intermetallic CdAu2Sn (Pm)
functional: r2SCAN
DOS within ~0.2 eV of E_F: 0.321 states/eV per atom
average electron speed at the Fermi level: 9.490 10⁵ m/s
isotropically averaged Drude plasma energy: 6.931 eV
(ρλ)_avg over directions: 11.72 10⁻¹⁶ Ω m²

TiPdAl (P63/mmc)
functional: OFR2
DOS within ~0.2 eV of E_F: 0.736 states/eV per atom

AuAl (P-6m2)
functional: r2SCAN
DOS within ~0.2 eV of E_F: 0.281 states/eV per atom
average electron speed at the Fermi level: 11.70 10⁵ m/s

intermetallic CoAu5 (Cmmm)
functional: r2SCAN-L
remark: not the ground state
DOS within ~0.2 eV of E_F: 0.334 states/eV per atom
spin polarization near the Fermi level: -17.84 %
largest atomic spin magnetic moment: 1.923 Bohr magnetons

InGa2NAs2 (Cm)
functional: r2SCAN
DOS within ~0.2 eV of E_F: 0.042 states/eV per atom
arithmetic mean of the Voigt and Reuss shear moduli: 46.60 GPa
polycrystalline Young's modulus (Hill): 118.2 GPa
VRH Poisson's ratio: 0.268
empirically estimated Vickers hardness: 7.036 GPa
polycrystalline longitudinal elastic wave velocity v_l: 5.028 km s⁻¹

intermetallic RuRhPtAl3 (Amm2)
functional: vdW-DF-cx
DOS within ~0.2 eV of E_F: 0.220 states/eV per atom

intermetallic CaZnGa2Al (I-4m2), +3% (001) biaxial strain
functional: r2SCAN+SOC
DOS within ~0.2 eV of E_F: 0.232 states/eV per atom
average in-plane normal stress (+ tensile, − compressive): 3.755 GPa

LaZnInGa2 (Imm2)
functional: PBEsol+D3
DOS within ~0.2 eV of E_F: 0.254 states/eV per atom

intermetallic TiZnNi6 (Cmmm), at the lattice parameters of ZrTiNi6
functional: r2SCAN
DOS within ~0.2 eV of E_F: 1.003 states/eV per atom
spin polarization near the Fermi level: -60.21 %
largest atomic spin magnetic moment: 0.562 Bohr magnetons

Ti2ZnN MAX phase, [1-100] axis strained uniaxially by +2.4%
functional: HSE06
DOS within ~0.2 eV of E_F: 0.328 states/eV per atom
E_strained − E_unstrained: 7.065 meV atom⁻¹
uniaxial tensile stress (negative in compression): 7.088 GPa

zirconium nickel silicide (ZrNi2Si2) (I4/mmm), -0.75% (110) biaxial strain
functional: HSE06
DOS within ~0.2 eV of E_F: 0.354 states/eV per atom
E_strained − E_unstrained: 1.474 meV atom⁻¹
average in-plane normal stress (+ tensile, − compressive): -2.436 GPa

tin selenide (Sn3Se4) (C2/m)
functional: PBEsol
DOS within ~0.2 eV of E_F: 0.387 states/eV per atom
arithmetic mean of the Voigt and Reuss shear moduli: 13.76 GPa
polycrystalline Young's modulus (Hill): 37.30 GPa
VRH Poisson's ratio: 0.356
polycrystalline longitudinal elastic wave velocity v_l: 3.243 km s⁻¹
polycrystalline shear wave velocity: 1.534 km s⁻¹